Computed values

Mg substituting for Zr neighboring C substituting for O in monoclinic ZrO2 in P21/c (charge -1, spin 1/2, on the O site with 3 Zr at a mean 2.09 Å, about C1 symmetry, nucleus: Zr with 6 O at 2.05 to 2.29 Å and 1 C at 2.61 Å, 2.61 Å from the atom with the most spin) was studied in HSE06 (remark: this charge is never the stable one; the isotropic part is numerically unsure by about 3 MHz; the isotropic part lacks core polarization), where its isotropic ⁹¹Zr HFCC equals -66.2 MHz.